Computed values

| Formula | Space group | Method | Remark | Result |
|---|---|---|---|---|
| L12 Pd3Fe | - | MACE-MPA-0 (machine-learned potential) | - | volume 14.8 Å³ per atom |
| bcc Pt | - | GGA-PBEsol | doubtful: it includes the strain energy of another functional's geometry | structural energy difference ΔE relative to the fcc phase 122.8 meV/atom |
| Au2BiAsO8 | C2 | PBEsol+D3(BJ) | doubtful: it includes the strain energy of another functional's geometry | formation energy -0.47 eV/atom |
| GaIn2BBi4 | P3m1 | PET-OMat-S (machine-learned potential) | - | bulk modulus B 36 GPa |